Simulation summary

We ran DFT-HSE06 on the (100) surface of Ca2B2SiO7 [P-421m] (10.6 Å film) and found that its conduction band minimum below the vacuum level is 1.02 eV.
We ran vdW-DF-cx on Li substituting for In in corundum-type In2O3 [R-3c] (3.57% Li) and found that its total spin magnetic moment of the cell is 2 Bohr magnetons and its highest spin magnetic moment among all atomic sites is 0.183 Bohr magnetons.
We ran SevenNet-l3i5 (machine-learned potential) on hexagonal RbNiBr<sub>3</sub> (rubidium nickel tribromide) [No. 194] (remark: not the ground state) and found that its E<sub>form</sub> is -1.01 eV/atom.
When a neutral tin-on-germanium antisite (Sn<sub>Ge</sub>) in monoclinic Sn<sub>3</sub>GeSi<sub>2</sub> [No. 8] (36-atom cell, μ<sub>i</sub> = μ<sub>i</sub>(pure element)) is calculated with PET-OMAD-S (machine-learned potential), the defect formation enthalpy ΔH<sub>f</sub> is 0.10 eV.
We ran DFT-r2SCAN on a neutral vacancy on the arsenic sublattice (V<sub>As</sub>) (site 5 of 5) in triclinic In<sub>6</sub>AlAs<sub>5</sub>Sb<sub>2</sub> [No. 1] (28-atom host supercell) and found that its average nearest-neighbor outward relaxation at the defect site is -0.228 Å and its largest host-atom relaxation distance is 0.804 Å.
We ran r²SCAN+D3(BJ) on trigonal Au<sub>3</sub>Ag<sub>2</sub>In<sub>4</sub> [No. 156] (remark: doubtful) and found that its average DOS within approximately ±0.2 eV of the Fermi level is 0.333 states/eV per atom.
When tetragonal Ti<sub>4</sub>TaC<sub>4</sub> [No. 87] is calculated with OFR2, the average DOS within approximately ±0.4 eV of the Fermi level is 0.367 states/eV per atom.
We ran DFT-HSE06 on Cr substituting for Ta in beta-TaNO [P21/c] (1 in 8) and found that its substitution energy is 5.70 eV.
When monoclinic Sr<sub>2</sub>Sb<sub>2</sub>O<sub>4</sub>BrCl [No. 6] is calculated with DFT-HSE06, the mean Sb–neighbor distance (4 nearest neighbors) is 2.111 Å.
When tetragonal TaV<sub>3</sub>Pd<sub>4</sub> [No. 107] is calculated with rMS-RPBEl, the average DOS within approximately ±0.4 eV of the Fermi level is 0.882 states/eV per atom.
When a copper atom occupying a cobalt lattice site (Cu<sub>Co</sub>) in hexagonal Zr<sub>5</sub>CoPb<sub>3</sub> [No. 193] (1 out of 4) is calculated with DFT-r2SCAN, the substitution energy is -0.08 eV.
When orthorhombic Nb<sub>8</sub>Ir(0 1 0) surface [No. 69] (9.7 Å slab) is calculated with vdW-DF3-opt1, the average DOS within approximately ±0.2 eV of the Fermi level is 1.066 states/eV per atom.
We ran SOGGA on Ti2WNi [Fm-3m] and found that its average DOS within approximately ±0.4 eV of the Fermi level is 0.722 states/eV per atom.
We ran DFT-r2SCAN on Ag substituting for Pt in Hf6PtSn [Pm-3] (1 in 4) and found that its cell parameter a is 5.485 Å, its mean dopant–neighbour distance over the 12 closest atoms is 3.104 Å and its volume change per atom is 0.761 %.
When tetragonal CoPdNi<sub>2</sub>(1 1 0) surface [No. 123] (3.6 Å slab) is calculated with DFT-HSE06 (remark: doubtful: the run may have ended in a false, metastable or unconverged electronic or spin state), the work function Φ is 4.51 eV.
When the (101) surface of WFe5Al4 [P4/mmm] (5.6 Å film) is calculated with DFT-PBEsol, the average DOS within approximately ±0.2 eV of the Fermi level is 0.823 states/eV per atom, the degree of spin polarisation around E<sub>F</sub> is -28.50 % and the highest spin magnetic moment among all atomic sites is 2.649 Bohr magnetons.
When a neutral Ba vacancy in Ba2Au3InGa4 [P-4m2] (30-atom cell, from the pure elements) is calculated with PET-OMat-S (machine-learned potential), the defect formation enthalpy ΔH<sub>f</sub> is 2.86 eV.
When a copper atom occupying a nickel lattice site (Cu<sub>Ni</sub>) in tetragonal IrRhNi<sub>2</sub>Al<sub>4</sub> [No. 123] (1 out of 8) is calculated with DFT-PBEsol, the average DOS within approximately ±0.4 eV of the Fermi level is 0.386 states/eV per atom.
We ran DFT-r2SCAN on Mn substituting for In in InNbO4 [P2/c] (1 in 4) and found that its total spin magnetic moment of the cell is 4 Bohr magnetons and its highest spin magnetic moment among all atomic sites is 3.481 Bohr magnetons.
We ran DFT-r2SCAN on a neutral Mg vacancy in Mg2FeH6 [Fm-3m] (36-atom cell) and found that its total spin magnetic moment of the cell is 2 Bohr magnetons and its highest spin magnetic moment among all atomic sites is 0.574 Bohr magnetons.
When monoclinic Au<sub>4</sub>In<sub>2</sub>Sb [No. 11] is calculated with DFT-r2SCAN, the average DOS within approximately ±0.4 eV of the Fermi level is 0.386 states/eV per atom.
We ran r²SCAN+rVV10 on monoclinic Sb<sub>6</sub>S<sub>3</sub>Se<sub>2</sub>Te<sub>4</sub> [No. 8] and found that its harmonic average of the effective mass of holes over crystal directions is 0.232 m_0.
We ran DFT-PBEsol on tetragonal Hf<sub>3</sub>Zr<sub>2</sub>CN<sub>4</sub>(1 1 0) surface [No. 139] (9.1 Å slab) and found that its average DOS within approximately ±0.2 eV of the Fermi level is 0.324 states/eV per atom.
We ran DFT-HSE06 on a (110)-cut slab of Ta<sub>4</sub>Rh (~10 Å thick ({310} of the parent cubic lattice), outermost Ta replaced by Ti) and found that its computed energy gap is 0.00 eV.
We ran DFT-r2SCAN on a neutral indium-on-aluminum antisite (In<sub>Al</sub>) (site 4 of 5) in triclinic InAl<sub>5</sub>P<sub>2</sub>As<sub>4</sub> [No. 1] (24-atom host supercell) and found that its average nearest-neighbor outward relaxation at the defect site is 0.126 Å and its largest host-atom relaxation distance is 0.145 Å.
We ran DFT-r2SCAN on Si substituting for Al (site 2 of 2) in Al4TiGeO10 [Amm2] (8.33% Si) and found that its total spin magnetic moment of the cell is 1 Bohr magnetons and its highest spin magnetic moment among all atomic sites is 0.431 Bohr magnetons.
We ran DFT-PBEsol on a copper atom occupying a zinc lattice site (Cu<sub>Zn</sub>) in hexagonal Sc<sub>2</sub>ZnAl<sub>3</sub> [No. 194] (1 out of 6) and found that its substitution energy is -0.12 eV.
We ran DFT-PBEsol on orthorhombic Nb<sub>3</sub>W<sub>6</sub>Ta<sub>2</sub>Mo [No. 71] and found that its longitudinal wave velocity of the polycrystalline aggregate is 5.083 km/s, its shear sound speed (polycrystalline) is 2.584 km/s and its elastic-constant Debye temperature T<sub>D</sub> is 340.1 K.
We ran DFT-PBEsol on the (100) surface of H2MnOCl2 [Pnma] (13.3 Å film) (remark: doubtful: the result may have an error that comes from the set-up or the analysis) and found that its highest spin magnetic moment among all atomic sites is 4.246 Bohr magnetons.
We ran DFT-r2SCAN on tetragonal Y<sub>2</sub>Ge<sub>3</sub>N<sub>4</sub>O<sub>3</sub>(1 0 0) surface [No. 113] (7.8 Å slab) and found that its computed smallest direct gap is 1.140 eV.
When a cadmium atom occupying a vanadium lattice site (Cd<sub>V</sub>) in tetragonal scheelite bismuth vanadate (1 out of 4) is calculated with r²SCAN+rVV10, the total spin magnetic moment of the cell is 1 Bohr magnetons and the highest spin magnetic moment among all atomic sites is 0.237 Bohr magnetons.
When a neutral La interstitial in La2MnPt4Si3 [P-4m2] (30-atom cell) is calculated with DFT-PBEsol (remark: not the ground state), the average DOS within approximately ±0.4 eV of the Fermi level is 0.523 states/eV per atom, the degree of spin polarisation around E<sub>F</sub> is -9.83 %, the total spin magnetic moment of the cell is 11.02 Bohr magnetons and the highest spin magnetic moment among all atomic sites is 3.495 Bohr magnetons.